Computed values

AlIn2MoO6 [R3] was studied in r2SCAN+U, where its specific heat at constant volume at 298 K equals 0.419 J g⁻¹ K⁻¹.

Within r2SCAN+rVV10, praseodymium oxybromide (PrOBr) [P4/nmm] is found to have a specific heat at constant volume at 298 K of 0.280 J g⁻¹ K⁻¹.

KGa(SeO3)2 [Pnma] was studied in r²SCAN, where its specific heat at constant volume at 298 K equals 0.527 J g⁻¹ K⁻¹.

Within r²SCAN, F6MgPb [R-3] is found to have a specific heat at constant volume at 298 K of 0.485 J g⁻¹ K⁻¹.